Calculated properties

Formula & Case & Method & Result \\
\hline
cubic scandia & $\mathrm{Sb_{Sc}}$ center, Wyckoff 8a site, 6-fold coordinated by O, mean neighbour distance 2.12 Å & r2SCAN & Bader charge of the Sb atom in charge state +2 3.09 e; Bader charge of the Sb atom in charge state 0 1.99 e \\
clean AlAs (110) & reaction Sb (adatom) + As (top layer) → Sb (top layer) + As (adatom) (incorporation of an adatom), A = 1.36 nm² per surface cell & r²SCAN+rVV10 & Bader charge of the Sb atom (as an adatom) -0.33 e; Bader charge of the Sb atom (in the top layer) -1.61 e \\
cubic boron arsenide & $\mathrm{Sb_{B}}$ center & r2SCAN & Bader charge of the Sb atom in charge state +2 0.57 e; Bader charge of the Sb atom in charge state +1 0.52 e; Bader charge of the Sb atom in charge state 0 0.52 e \\
zinc-blende GeSi & $\mathrm{Sb_{Ge}}$ center & r2SCAN & Bader charge of the Sb atom in charge state +1 -0.35 e \\